| Crystal | Symmetry | System | Theory | Remark | Result |
|---|---|---|---|---|---|
| transition state of the gas-phase reaction Mo(cyclo[CH2CHCHCHCHCHCH])(CO)2 + C6H5OH → MoH(cyclo[CH2CHCHCHCHCHCH])(OC6H5)(CO)2 | - | singlet path; second reactant: a molecular model of a phenolic hydroxyl; surface modeled: an oxidised carbon mask, or a resist | ωB97X-D3(BJ) | - | bond-breaking H···O distance 1.45 Å; Mayer bond order of the breaking H–O bond 0.23; d(Mo–H) of the forming bond 1.69 Å; MBO of the forming Mo–H bond 0.56; d(Mo–O) of the forming bond 2.19 Å; MBO of the forming Mo–O bond 0.41 |
| α-quartz silicon dioxide | P3$_2$21 | Pb incorporated on the Si sublattice (Pb$_\text{Si}$), charge +1, spin 1/2, about C1 symmetry, nucleus: Si with 4 O at 1.60 to 1.64 Å, 3.79 Å from the atom with the most spin | DD-PBE0 on HSE06 geometries | HSE06, which gave the structure, may spread the hole too far; the isotropic part lacks core polarization | isotropic ²⁹Si hyperfine parameter A$_{iso}$ 1.83 MHz; anisotropic ²⁹Si hyperfine constant b (A∥ = a + 2b) -0.34 MHz |
| (111) face of bare copper | - | ordered monolayer of the alcohol C4H10O (R-OH → RO* + ½ H2, R = butyl), 4.55 molecules per nm², 1 per cell | r2SCAN+rVV10 on rev-vdW-DF2 geometries | this kind of calculation missed its lab check; such changes were mostly too negative | work function change upon coating -1.69 eV |
| electron-impact ion-pair formation from gas-phase WO$_2$Cl$_2$ giving WOCl$_2$⁺ and O⁻ | - | - | r2SCAN-D4//ωB97X-D3(BJ) | not checked against measurements | thermodynamic threshold (T = 0 K) 14.38 eV |